DFT results

We ran r2SCAN on IrZn$_2$ (P-62m, hexagonal) and found that its calculated bandgap is 0.00 eV. In experiments on IrZn2 (phase not stated), the band gap is 0 eV (a metal, no gap).
When SiO2 (Ibam) (-3.6% uniaxial strain along [100], other dimensions held) is calculated with HSE06, the calculated bandgap is 7.71 eV. Experimentally, unstrained SiO2 (amorphous, fused silica) has a band gap of 9.0 eV (298 K).